DFT results

1. loss of one O atom from adsorbed O₃ to the Ru(0001) surface, leaving O₂* and O*, at a CH₂CHCHCH₂ precoverage of 2.0 per nm², in-plane cell area 1.02 nm²: rev-vdW-DF2 (remark: this method missed its lab check on clean surfaces' barriers; no saddle, as the path falls straight to the products; a reactant or product has no intact minimum; further bonds break past the saddle) maximum energy along the proposed reaction path, relative to the gas-phase reactant -3.72 eV
2. the reaction SiH2I2* → SiH2I* + I* on Si-terminated TaSi2(10-12) precovered with 7.9 CH3O per nm², 1.53 nm² cell: optB88-vdW//rev-vdW-DF2 (remark: the same calculation in rev-vdW-DF2 missed its lab check on clean surfaces' barriers; the layer has a lower arrangement that the search missed; the surface itself rearranges; counts from the reactant's rearranged layer; the top may be too high, as its layer is in a higher form than the reactant's; the search may have missed a lower arrangement of the layer; may include a further rebuilding of the surface; the barrier may be far too high, as the top wasn't joined to the reactant; no saddle, as the path falls straight to the products; further bonds break past the saddle) maximum energy along the proposed reaction path, relative to the gas-phase reactant 0.85 eV